Task: estimate the rVV10 result for a 2D sheet of HfZrS₂Se₂ [Cm, monoclinic] (3 layers thick).
Answer: electron affinity 5.26 eV

Q: What does HSE06 hybrid DFT give for a 2D sheet of Cu₂CrS₄ [I4̄2m, tetragonal] (thickness 1 layer)?
A: The electron affinity is 4.73 eV.

Q: What does HISS give for a Zr₂TiO₆(100) slab [P4₂/mnm, tetragonal] (9.5 Å thin film)?
A: The electron affinity is 3.81 eV.

Task: estimate the r2SCAN meta-GGA result for the (101) surface of Rb2TeO2F4 [I4/m] (5.1 Å film).
Answer: electron affinity 2.24 eV

Q: What does HSE06 hybrid DFT give for the (010) surface of InAl3P4 [Cm] (5.9 Å film)?
A: The electron affinity is 4.18 eV.

Q: What does BEEF-vdW give for a RaCd₂P₂(112̄0) slab [P3̄m1, trigonal] (8.8 Å thin film)?
A: The electron affinity is 3.41 eV.

Task: estimate the r²SCAN+SOC result for a 2D sheet of ZrWMoS₆.
Answer: electron affinity 5.93 eV

Q: What does r²SCAN+rVV10 give for a SnGe₂(110) slab [Imma, orthorhombic] (4.0 Å thick hydrogen-passivated film)?
A: The electron affinity is 2.65 eV.

Task: estimate the HISS+SOC result for a LaYCu₂O₄(112̄0) slab [P3̄m1, trigonal] (7.3 Å thin film).
Answer: electron affinity 1.23 eV

Task: estimate the r²SCAN+D3(BJ) result for a 2D sheet of HfPtS₃Se [Pm, monoclinic] (thickness 1 layer) (remark: doubtful).
Answer: electron affinity 5.27 eV

Q: What does AM05 give for a LaCoC₂(010) slab [Cc, monoclinic] (5.4 Å thin film)?
A: The electron affinity is 2.38 eV.

Q: What does r²SCAN+D4+SOC give for a BaAlSiF(100) slab [P4/nmm, tetragonal] (12.6 Å thin film)?
A: The electron affinity is 3.17 eV.

Q: What does DFT (PBEsol) give for a Cs₃F₂Cl(101̄0) slab [P3̄m1, trigonal] (7.6 Å thin film)?
A: The electron affinity is 1.24 eV.

Q: What does HSE06 hybrid DFT give for a half-Heusler TaIrGe(110) slab (8.4 Å thin film)?
A: The electron affinity is 4.31 eV.

Q: What does HISS+SOC give for a ZnSnAsSb(010) slab [Cc, monoclinic] (4.3 Å thin film)?
A: The electron affinity is 4.15 eV.

Q: What does HSE06 hybrid DFT give for a Lu₂Te₃(112̄0) slab [R3̄, rhombohedral] (11.0 Å thin film)?
A: The electron affinity is 4.28 eV.